{"formula": "a-InGaZnO4 model prepared by cooling at 3 K/ps", "case": "O atom (bonded to 2 In, 1 Ga and 1 Zn at 1.91 to 2.29 Å), defect-free, quenched sample 5", "xc": "LAK on r²SCAN geometries", "remark": "such values missed their lab check; a learned potential made the glass", "oxygen-17 quadrupolar coupling C_Q [MHz]": -3.41}